C2 Si1 Ti1 (No. 160) was studied in PET-MAD-S 1.6+D3(BJ) (machine-learned potential), where its lowest optical phonon at the zone centre (negative if imaginary) equals 114.6 cm⁻¹.
Within DFT (PBEsol), F5 Sn1 W1 (No. 15) is found to have a lowest optical phonon at the zone centre (negative if imaginary) of -93.36 cm⁻¹.
Ga1 K1 Po2 (No. 140) was studied in DFT (PBEsol), where its lowest optical phonon at the zone centre (negative if imaginary) equals 40.15 cm⁻¹.
Within DFT (r2SCAN), Co1 Cu1 Ni1 (No. 99) is found to have a lowest optical phonon at the zone centre (negative if imaginary) of 98.63 cm⁻¹.